{"compound": "wurtzite GaN", "space_group": "P6₃mc", "system": "iridium incorporated on the gallium sublattice, charge 0, spin 1, about Cs symmetry, nucleus: Ir with 4 N at 2.02 to 2.13 Å, part of the defect and with the most spin", "method": "hybrid DFT (HSE06)", "remark": "transition-metal guests' couplings missed their lab check; much of the isotropic part may be the PAW potential's error; the PAW potential made test molecules' isotropic parts too large; the orbital term is left out, and may be large; the isotropic part lacks core polarization; in a test radical the isotropic part was over 25% off the all-electron value", "smallest-magnitude principal component of the Ir-193 HFC tensor [MHz]": -43.1, "principal ¹⁹³Ir hyperfine coupling constant (second largest in magnitude) [MHz]": -47.2, "¹⁹³Ir A-tensor principal component of greatest magnitude [MHz]": -94.7}